Calculations on Ta on Hf's site in monoclinic HfO2 (space group P21/c) (charge 0, spin 1/2, about C1 symmetry, nucleus: Ta with 7 O at 2.01 to 2.22 Å, part of the defect and with the most spin) with HSE06 (remark: transition-metal guests' couplings missed their lab check; much of the isotropic part may be the PAW potential's error; the PAW potential made test molecules' isotropic parts too large; the orbital term is left out, and may be large; the isotropic part lacks core polarization; in a test radical the isotropic part was over 25% off the all-electron value) yield a ¹⁸¹Ta principal hyperfine constant of smallest magnitude of -315 MHz, an intermediate-magnitude principal value of the ¹⁸¹Ta hyperfine coupling tensor of -496 MHz and a ¹⁸¹Ta A-tensor principal component with the largest absolute value of -595 MHz.